When a Ca32Ti7TaN32(011) slab (P1, No. 1) is calculated with DFT (r2SCAN), the surface energy is 1.03 J/m². When DyUN2 (R-3m, No. 166) is calculated with DFT (r2SCAN), the formation energy is -1.76 eV per atom. When Ba2MoO4 (I4/mmm, No. 139) is calculated with hybrid DFT (HSE06), the computed band gap is 0.00 eV. When NaCuIn4 (Cmcm) is calculated with RPBE (remark: relaxed again to a volume 10% larger than its try's), the adsorption energy of N by RPBE is 1.35 eV.